DFT results

Crystal  Case  Method  Remark  Valence band offset relative to the wurtzite phase (anion-aligned) [eV]  CBM relative to wurtzite CBM (aligned at the anions) [eV]
Zn-W co-doped h-BN-like AlN (12.5% Zn, 4.17% W of cation sites), constrained to be planar  stress-free, one quasi-random Al40Zn6W2N48 cell  HSE06 on r2SCAN+rVV10 geometries  not checked against measurements  0.70  -0.06
zinc blende AlN with As on 8.33% of the anion sites  stress-free, Al48N44As4 cell  HSE06 on r2SCAN+rVV10 geometries  not checked against measurements  0.86  -1.42
cubic zinc-blende GaN with 37.5% of the cations substituted by Mg and 12.5% by W  stress-free, one quasi-random Ga24Mg18W6N48 cell  HSE06 on r2SCAN+rVV10 geometries  not checked against measurements  -0.16  0.58
zinc-blende-type AlN alloyed with Fe at a cation fraction of 4.17%  stress-free, one quasi-random Al46Fe2N48 cell  HSE06 on r2SCAN+rVV10 geometries  not checked against measurements  -0.03  -0.30
Mg-Mo co-doped h-BN-like GaN (25% Mg, 8.33% Mo of cation sites), constrained to be planar  stress-free, one quasi-random Ga32Mg12Mo4N48 cell  HSE06 on r2SCAN+rVV10 geometries  not checked against measurements; an electronic state is unsure  0.17  -0.43
zinc-blende-type BeO alloyed with Mg at a cation fraction of 4.17%  stress-free, one quasi-random Be46Mg2O48 cell  HSE06 on r2SCAN+rVV10 geometries  not checked against measurements  -0.04  -0.62
zinc blende ZnO with S on 4.17% of the anion sites  stress-free, Zn48O46S2 cell  HSE06 on r2SCAN+rVV10 geometries  not checked against measurements  -0.01  -0.13
rocksalt-structured AlN with substitutional Sb at a cation fraction of 4.17%  stress-free, one quasi-random Al46Sb2N48 cell  HSE06 on r2SCAN+rVV10 geometries  not checked against measurements  1.44  1.43
rock-salt Zn₀.₆₇Mg₀.₃₃O with 8.33% In substitution and 4.17% compensating cation vacancies (both per cation site)  stress-free, one quasi-random Zn26Mg16In4O48 cell  HSE06 on r2SCAN+rVV10 geometries  not checked against measurements  0.21  0.61